Calculated properties

[HSE06 (on a learned potential's structures, which DFT didn't relax again where its forces were small, with any size correction from that potential's own relaxations, and in HSE06's lattice)] calcite-type InBO3: migration barrier for interstitial Cu along the easiest path, by HSE06 = 0.293 eV
[a search for hops corrected in HSE06 (with a learned potential, which alone relaxed some or all structures)] MgZn4O5 (space group P3m1): migration barrier for interstitial Cu along the easiest path, by HSE06 = 0.387 eV
[a search for hops corrected in HSE06 (with a learned potential, which alone relaxed some or all structures)] MgZrO3 (space group R3c), ion: Cu, by: interstitial, directions: 1: migration barrier for interstitial Cu along the easiest path, by HSE06 = 1.46 eV
[a search for hops corrected in HSE06 (with a learned potential, which alone relaxed some or all structures)] MgMnO3 ilmenite: migration barrier for interstitial Cu along the easiest path, by HSE06 = 2.371 eV
[a search for hops corrected in HSE06 (with a learned potential, which alone relaxed some or all structures)] LiCa3OsO6 (space group R-3c), ion: Cu, by: interstitial, directions: 1: migration barrier for interstitial Cu along the easiest path, by HSE06 = 0.74 eV
[a search for hops corrected in HSE06 (with a learned potential, which alone relaxed some or all structures)] pseudowollastonite-type SrSiO3, ion: Cu, by: interstitial, directions: 1 (remark: here with no correction for the supercell's size): migration barrier for interstitial Cu along the easiest path, by HSE06 = 0.93 eV
[a search for hops corrected in HSE06 (with a learned potential, which alone relaxed some or all structures)] tetragonal LaVO4 (space group I41/amd): migration barrier for interstitial Cu along the easiest path, by HSE06 = 0.086 eV
[HSE06 (on a learned potential's structures, which DFT didn't relax again where its forces were small, with any size correction from that potential's own relaxations, and in HSE06's lattice)] ilmenite-type ZnTiO3 (space group R-3): migration barrier for interstitial Cu along the easiest path, by HSE06 = 0.726 eV
[a search for hops corrected in HSE06 (with a learned potential, which alone relaxed some or all structures)] HfMoN2 (space group Pnma) (remark: here with no correction for the supercell's size): migration barrier for interstitial Cu along the easiest path, by HSE06 = 0.391 eV
[HSE06 (on a learned potential's structures, which DFT didn't relax again where its forces were small, with any size correction from that potential's own relaxations, and in HSE06's lattice)] InGa2AlO6 (space group C2/c): migration barrier for interstitial Cu along the easiest path, by HSE06 = 1.716 eV
[HSE06 (on a learned potential's structures, which DFT didn't relax again where its forces were small, with any size correction from that potential's own relaxations, and in HSE06's lattice)] fergusonite YNbO4: migration barrier for interstitial Cu along the easiest path, by HSE06 = 1.031 eV
[HSE06 (on a learned potential's structures, which DFT didn't relax again where its forces were small, with any size correction from that potential's own relaxations, and in HSE06's lattice)] CaLa2TiO6 (space group P21/c), ion: Cu, by: interstitial, directions: 1: migration barrier for interstitial Cu along the easiest path, by HSE06 = 0.641 eV
[a search for hops corrected in HSE06 (with a learned potential, which alone relaxed some or all structures)] Sr2Ta2O7 (space group Cmcm): migration barrier for interstitial Cu along the easiest path, by HSE06 = 0.323 eV
[a search for hops corrected in HSE06 (with a learned potential, which alone relaxed some or all structures)] Na2SnTeO6 (space group P21/c), ion: Cu, by: interstitial, directions: 1 (remark: here with no correction for the supercell's size): migration barrier for interstitial Cu along the easiest path, by HSE06 = 0.52 eV
[a search for hops corrected in HSE06 (with a learned potential, which alone relaxed some or all structures)] gamma-TeO2 (space group P212121), ion: Cu, by: interstitial, directions: 1: migration barrier for interstitial Cu along the easiest path, by HSE06 = 0.57 eV
[HSE06 (on a learned potential's structures, which DFT didn't relax again where its forces were small, with any size correction from that potential's own relaxations, and in HSE06's lattice)] SrZr(BO3)2 (space group R-3): migration barrier for interstitial Cu along the easiest path, by HSE06 = 0.117 eV
[HSE06 (on a learned potential's structures, which DFT didn't relax again where its forces were small, with any size correction from that potential's own relaxations, and in HSE06's lattice)] Ca6ScCr(BO3)6 (space group R-3): migration barrier for interstitial Cu along the easiest path, by HSE06 = 0.525 eV
[HSE06 (on a learned potential's structures, which DFT didn't relax again where its forces were small, with any size correction from that potential's own relaxations, and in HSE06's lattice)] spinel Ni2GeO4: migration barrier for interstitial Cu along the easiest path, by HSE06 = 0.216 eV
[HSE06 (on a learned potential's structures, which DFT didn't relax again where its forces were small, with any size correction from that potential's own relaxations, and in HSE06's lattice)] Rh2O3(II)-type Ga2O3: migration barrier for interstitial Cu along the easiest path, by HSE06 = 0.402 eV
[HSE06 (on a learned potential's structures, which DFT didn't relax again where its forces were small, with any size correction from that potential's own relaxations, and in HSE06's lattice)] monoclinic FePO4 (space group P21/c): migration barrier for interstitial Cu along the easiest path, by HSE06 = 0.366 eV
[a search for hops corrected in HSE06 (with a learned potential, which alone relaxed some or all structures)] PrGaO3 (space group Pnma), ion: Cu, by: interstitial, directions: 1: migration barrier for interstitial Cu along the easiest path, by HSE06 = 0.531 eV
[a search for hops corrected in HSE06 (with a learned potential, which alone relaxed some or all structures)] MgO (space group Fm-3m), ion: Cu, by: interstitial, directions: 1 (remark: here with no correction for the supercell's size): migration barrier for interstitial Cu along the easiest path, by HSE06 = 0.432 eV
[HSE06 (on a learned potential's structures, which DFT didn't relax again where its forces were small, with any size correction from that potential's own relaxations, and in HSE06's lattice)] TaV2O6 (space group P1): migration barrier for interstitial Cu along the easiest path, by HSE06 = 1.14 eV
[HSE06 (on a learned potential's structures, which DFT didn't relax again where its forces were small, with any size correction from that potential's own relaxations, and in HSE06's lattice)] GeSi2O6 (space group C2/c): migration barrier for interstitial Cu along the easiest path, by HSE06 = 0.401 eV